According to DFT-PBE, ordered Mo0.75W0.25Si2(010) surface (#71) (thickness t = 3.9 Å) has a γ_surf of 2.29 J m⁻².
According to HSE06@PBE, InGa2P3(010) surface (#44) (thickness t = 11.8 Å) has a calculated Eg^dir of 2.203 eV.